Computed values

Within rMS-RPBEl, a calcium substitutional on titanium (Ca(Ti)) in cubic TiS2 (site fraction 1/16) (remark: doubtful: it includes the strain energy of another functional's geometry) is found to have a ΔE_sub of 1.61 eV.
MgZn2S2Se (space group Imm2) was studied in HSE06, where its ΔEf equals -1.11 eV atom⁻¹.
Within PBEsol+D3(BJ), the (11-20) surface plane of CsLaTe2 (space group No. 160) (7.0-Å-thick slab) is found to have a theoretical band gap Eg of 1.22 eV.
The (11-20) surface plane of Ca2Ni3CuSi2 (space group No. 156) (9.9-Å-thick slab) was studied in PET-OMat-S (machine-learned potential), where its surface energy σ equals 1.31 J/m².
Within r²SCAN, a neutral In-on-Ga antisite (site 1 of 3) in In3Ga3Al2As8 (space group R3m) (64-atom cell) is found to have a mean radial displacement of the defect's first coordination shell (positive outward) of 0.123 Å and a displacement d_max of the most displaced host atom of 0.167 Å.
A silicon substitutional on gallium (Si(Ga)) in SrMnGa2Ge (space group No. 10) (site fraction 1/12) was studied in r2SCAN+rVV10, where its mean density of states in a window of roughly ±0.4 eV centred on EF equals 0.420 states/eV per atom, its near-EF spin polarization equals 13.75 %, its net μ_spin per cell equals 11.1 μ_B and its max. atomic spin moment ms equals 2.240 μ_B.
P substituting for N in Hf3ZrN (space group Pm-3m) (1 in 8) was studied in r²SCAN, where its mean density of states in a window of roughly ±0.4 eV centred on EF equals 0.802 states/eV per atom.
Within rSCAN, an antimony substitutional on boron (Sb(B)) in Mg3BN3 (space group No. 123) (site fraction 1/8) (remark: doubtful: the moment doesn't fit the electron count, so bands are partly filled on this k-mesh) is found to have a net μ_spin per cell of 0.942 μ_B and a max. atomic spin moment ms of 0.163 μ_B.